gas-phase reaction Ru(tmm)(CO)3 → Ru(CO)3 + tmm, tmm: trimethylenemethane by ωB97M(2)//PBE0-D3(BJ) (remark: not checked against measurements; far from the other functionals; a species has a lower, rearranged form) -> reaction enthalpy at 298 K 479.8 kJ/mol
wurtzite AlN (#186), Se at the N position, charge -1, no free-carrier scattering, 1e20 defects/cm³ by r2SCAN + T-matrix and Boltzmann transport (remark: this method missed its lab check on dopants that give free carriers; the defect's scattering is probably a little low) -> mean phonon-defect scattering rate (2 THz) 1.7 ns⁻¹, mean phonon-defect scattering rate (3 THz) 16 ns⁻¹, mean phonon-defect scattering rate (4 THz) 200 ns⁻¹, mean phonon-defect scattering rate (6 THz) 150 ns⁻¹, mean phonon-defect scattering rate (8 THz) 180 ns⁻¹, mean phonon-defect scattering rate (12 THz) 190 ns⁻¹
bare Ru(0001) slab, Cl atom (in C10H10ClHf; bonded to Hf, and to Ru of the surface) of reacted HfCp2Cl2 (split into C10H10ClHf (on Ru) and Cl (on Ru)), coverage 0.99 per nm² by RPBE ΔSCF on r2SCAN+rVV10 geometries (remark: not checked against measurements; other products may be lower) -> core-level Cl 2p3/2 binding-energy shift (relative to Cl bonded to Hf in gaseous HfCp2Cl2, after adding the adsorbate-free surface's work function) -0.27 eV
monoclinic P21/c Hf₀.₅Zr₀.₅O₂ with 3.12% cation-site Mg doping and 1.56% of O sites vacant for charge compensation, clamped to the polar phase's (001) plane at -3% biaxial strain, in its own lowest orientation, one quasi-random Zr16Hf15MgO63 cell by r2SCAN+rVV10 -> monoclinic angle 97.6 degrees, volume per cation site 33.22 Å³, mean in-plane stress (positive if tensile) -14.3 GPa